compound & case & theory & remark & ⟨ICOHP⟩ of S–Hf bonds, added S bound to 3 Hf [eV] & mean BO(S–Hf) by ICOBI, added S bonded to 3 Hf \\
\hline
originally bare m-HfO2(-111) slab with 1.5 S atoms/nm² substituted on O sites & 1.31 nm² cell & r2SCAN+rVV10 & from a provisional projection & -3.78 & 0.65 \\